{"compound": "Ni₅CuAl₄", "space_group": "P4/mmm", "method": "HSE06 hybrid DFT", "remark": "doubtful: it includes the strain energy of another functional's geometry", "formation energy per atom [eV per atom]": -0.57}
{"compound": "BaMgS₂O₈", "space_group": "R-3", "method": "DFT-LDA", "remark": "doubtful: it includes the strain energy of another functional's geometry", "formation energy per atom [eV per atom]": -2.46}
{"compound": "Ti₃VO₆", "space_group": "R3", "method": "OFR2", "remark": "doubtful: it includes the strain energy of another functional's geometry", "formation energy per atom [eV per atom]": -2.93}
{"compound": "Sr3CoRh2Ir3Ge6", "space_group": "F222", "method": "optB88-vdW", "remark": "doubtful: it includes the strain energy of another functional's geometry", "formation energy per atom [eV per atom]": -0.67}
{"compound": "YAgS₂", "space_group": "P-42₁m", "method": "SevenNet-0 (machine-learned potential)", "formation energy per atom [eV per atom]": -1.34}
{"compound": "Hf4NiPd7Sn4", "space_group": "P-43m", "method": "PET-OMat-S (machine-learned potential)", "formation energy per atom [eV per atom]": -0.67}
{"compound": "NbF₄", "space_group": "I4/mmm", "method": "optPBE-vdW", "formation energy per atom [eV per atom]": -3.10}
{"compound": "Al₄Zr₄TeSe₃", "space_group": "I4mm", "method": "r2SCAN meta-GGA", "formation energy per atom [eV per atom]": -0.36}